With r2SCAN+SOC, we obtain for the (110) surface of Ca3Pd2Ag [P4/mmm] (7.5 Å film) an electron work function of 3.07 eV. With PBEsol, we obtain for the (001) surface of tetragonal EuIn$_{2}$Ir$_{4}$Ge$_{4}$ [No. 121] (8.7 Å film) an electron work function of 4.93 eV.